Computed values

YAlO3 [R-3]
functional: TM
mean electron effective mass: 0.69 electron masses

Cd3SSeTe [Imm2, orthorhombic]
functional: revTPSS
mean electron effective mass: 0.08 electron masses

Cs3FrI4 [Cmmm, orthorhombic]
functional: DFT (PBEsol)
mean electron effective mass: 0.33 electron masses

CaMgTe2 [R-3m]
functional: GLLB-SC
mean electron effective mass: 0.35 electron masses

Sn2AgCuSc2S6 [Cm, monoclinic]
functional: DFT (r2SCAN)
mean electron effective mass: 0.49 electron masses

Co2AgBO4 [I-42m, tetragonal]
functional: TASK
remark: not the ground state
mean electron effective mass: 0.38 electron masses

HgBe3S2Se2 [Fmm2, orthorhombic]
functional: DFT (r2SCAN)
mean electron effective mass: 0.29 electron masses

SrPb2Te3 [P-3m1]
functional: DFT (PBEsol)
mean electron effective mass: 0.16 electron masses

InBN2 [P-4m2, tetragonal]
functional: DFT (r2SCAN)
mean electron effective mass: 0.18 electron masses

PbSr4Te3Se2 [Cm, monoclinic]
functional: r2SCAN+rVV10
remark: doubtful
mean electron effective mass: 0.20 electron masses

Ag3AuSe2 [R32]
functional: DFT (r2SCAN)
mean electron effective mass: 0.41 electron masses

BiNbBaO6 [P312, trigonal]
functional: hybrid DFT (HSE06)
mean electron effective mass: 0.54 electron masses

PbGe2Si3N8 [R-3m, rhombohedral]
functional: vdW-DF3-opt1
mean electron effective mass: 0.30 electron masses

KIrSe2 [R-3m]
functional: DFT (r2SCAN)
mean electron effective mass: 0.34 electron masses

SiCO4 [P1]
functional: hybrid DFT (HSE06)
mean electron effective mass: 0.60 electron masses

GaAl3S2Te4 [P1, triclinic]
functional: DFT (PBEsol)
mean electron effective mass: 0.34 electron masses

TiSnSiGeO7 [P1, triclinic]
functional: DFT (PBEsol)
remark: doubtful
mean electron effective mass: 3.12 electron masses

SrGe2Cl6 [C2/m, monoclinic]
functional: r2SCAN+rVV10
mean electron effective mass: 0.62 electron masses

Zn2CdBeSe4 [R3m, rhombohedral]
functional: hybrid DFT (HSE06)
mean electron effective mass: 0.15 electron masses

SnAuAgLi2S4 [I222, orthorhombic]
functional: DFT (PBEsol)
mean electron effective mass: 0.22 electron masses

GaAgSe2O8 [C2/m, monoclinic]
functional: DFT (PBEsol)
mean electron effective mass: 0.41 electron masses

Be2LiNaSb2 [P-3m1, trigonal]
functional: DFT (PBEsol)
mean electron effective mass: 0.35 electron masses

LaGaSe2 [R-3m]
functional: WC
mean electron effective mass: 0.72 electron masses

BiYO4 [I4_1/amd, tetragonal]
functional: DFT (r2SCAN)
mean electron effective mass: 0.30 electron masses

Mg4PbSeTe4 [I4/mmm, tetragonal]
functional: HISS
mean electron effective mass: 0.27 electron masses

BeMg3H4F4 [C2, monoclinic]
functional: DFT (PBEsol)
remark: doubtful
mean electron effective mass: 0.95 electron masses

Cu2LiSbS4 [I-42m, tetragonal]
functional: hybrid DFT (HSE06)
mean electron effective mass: 0.27 electron masses

Li6PO5F [F-43m, cubic]
functional: DFT (PBEsol)
mean electron effective mass: 0.64 electron masses

ScGaAlN3 [Imm2]
functional: DFT (r2SCAN)
mean electron effective mass: 0.52 electron masses

GaHg2NaS4 [I-42m, tetragonal]
functional: DFT (PBEsol)
mean electron effective mass: 0.12 electron masses

K2Y2Se3S [Cm]
functional: DFT (PBEsol)
remark: doubtful: it relaxed to a cell whose proportions differ from the given one's by over 8%
mean electron effective mass: 0.62 electron masses

BeGePAs [I212121]
functional: DFT (LDA)
mean electron effective mass: 0.33 electron masses